First-principles data

low-density a-InGaZnO4 (ρ = 5.53 g/cm³), O atom (of those within 4 Å) whose 1s level changes most at an O vacancy (charge +2) by LAK with a full core hole on r²SCAN geometries (remark: such values missed their lab check; a learned potential made the glass; some sites include a lasting rearrangement of the glass) -> mean change in the O K-edge absorption threshold of each atom on introducing the defect, over the 3 O atoms bonded to 2 In, 1 Ga and 1 Zn -0.34 eV, mean change in the O K-edge absorption threshold of each atom on introducing the defect, over the 4 O atoms bonded to 1 In, 1 Ga and 1 Zn -0.22 eV, mean change in the O K-edge absorption threshold of each atom on introducing the defect, over the 4 O atoms bonded to 1 In, 1 Ga and 2 Zn -0.22 eV, first-moment (centroid) shift ΔE of the O K-edge absorption versus the same atom in the defect-free host, mean for 33 sites -0.16 eV, defect-induced shift of the O K-edge XAS centroid for the same atom (lowest of 33 sites) -0.63 eV, ΔE_centroid (O K-edge XAS, same atom with defect minus without, max over 33 sites) 0.51 eV